* hydroxylated anatase TiO₂(001) at a terminal OH coverage of 4.7 nm⁻², surface Ti atom (bonded to 4 O, and to 2 F of the adsorbate; 1.6 Å below the adsorbate-free surface's top heavy atom; one of 2 alike) beside reacted MoF6 (split into F5MoO (with O from the slab, on Ti) and F (on Ti)), adsorbed at an areal density of 0.78/nm²: r2SCAN+rVV10 (remark: the real surface's full reconstruction is left out; other products may be lower) shortest Ti–O bond 1.76 angstrom, longest Ti–O bond length 2.01 angstrom, minimum Ti–F bond distance to the adsorbed species 1.92 angstrom, d_max(Ti–F) to the adsorbate 2.01 angstrom
* O-terminated TiN(111) (1 ML of O on the sites of the next N layer, with H on one third of the O atoms), surface Ti atom (bonded to 3 O, and to O of the adsorbate; 0.6 Å above the adsorbate-free surface's top heavy atom) beside intact adsorbed OH, adsorbed at an areal density of 1.08/nm²: r2SCAN+rVV10 (remark: an idealized termination; at best metastable, as a reacted form is lower; a bond of the surface opens) shortest Ti–O bond 1.79 angstrom, longest Ti–O bond length 1.97 angstrom, Ti(surface)-O(adsorbate) bond distance 1.81 angstrom